[MACE-MPA-0 (machine-learned potential)] trigonal AgInOS [P3m1]: lowest zone-center optical phonon frequency (negative if imaginary) = 15.74 cm^-1
[GGA-PBEsol] orthorhombic Ag3As [Pmm2]: lowest zone-center optical phonon frequency (negative if imaginary) = 57.62 cm^-1
[SevenNet-l3i5 (machine-learned potential)] WC-type MoP, +1% (10-10) biaxial strain: lowest zone-center optical phonon frequency (negative if imaginary) = 318.2 cm^-1
[PBE+D3(BJ)] rhombohedral AgAlClP [R3m]: lowest zone-center optical phonon frequency (negative if imaginary) = -84.12 cm^-1